Computed values

crystal, symmetry, functional, energy of formation [eV/atom]
HfSn2PtSe8, P2/m, r²SCAN+D3(BJ), -0.7